Computed values

AlBN$_2$ in R3m, #160, external pressure of 2.5 GPa by rev-vdW-DF2 => volume 8.2 Å³/atom